DFT results

We ran MACE-MPA-0 (machine-learned potential) on BiIn2GaO6 (R3) and found that its mean atomic volume is 13 Å^3/atom. We ran DFT (PBEsol) on SrLaZnNbO6 (F-43m) and found that its mean atomic volume is 13 Å^3/atom. We ran DFT (PBE) on Ni4GeSi (P-6m2) (at 2.5 GPa) and found that its mean atomic volume is 11 Å^3/atom. We ran DFT (PBEsol) on AgCo2Sn (F-43m) and found that its mean atomic volume is 14 Å^3/atom. When InAlAsN (Pmm2) is calculated with DFT (PBE), the mean atomic volume is 19 Å^3/atom. When Ba2SrZr2SnO9 (P3m1) is calculated with MACE-MPA-0 (machine-learned potential), the mean atomic volume is 15 Å^3/atom. We ran DFT (PBEsol) on Na6SbAsO8 (P23) and found that its mean atomic volume is 15 Å^3/atom. When AgCuBr2 (P3m1) is calculated with DFT (PBEsol), the mean atomic volume is 25 Å^3/atom. When AuCu2Sn (Amm2) (-0.5% biaxial strain in the (001) plane) is calculated with DFT (PBE), the mean atomic volume is 17 Å^3/atom. When GeBi4Te7 (P-3m1) (-1% biaxial strain in the (0001) plane) is calculated with GFN1-xTB (tight binding), the mean atomic volume is 29 Å^3/atom. We ran SevenNet-0+D3(BJ) (machine-learned potential) on BaCaHf2O6 (I-42m) (at 4.5 GPa) and found that its mean atomic volume is 13 Å^3/atom. When In4P3Cl3 (Cm) is calculated with DFT-LDA, the mean atomic volume is 24 Å^3/atom.